PET-OMAD-S (machine-learned potential) predicts that Au6Sb3Te2Se (Cm, monoclinic) has a formation energy of -0.03 eV per atom.